DFT results

Within BEEF-vdW on rev-vdW-DF2 geometries, an ordered monolayer of the alcohol C18H38O (R-OH → RO* + H*, R = octadecyl, H* on a surface anion) on bare AlN(10-10) (4.32 molecules per nm², 2 per cell) (remark: not checked against measurements) is found to have a reaction energy per molecule (from the uncoated surface and the gas, negative if favourable) of -4.01 eV.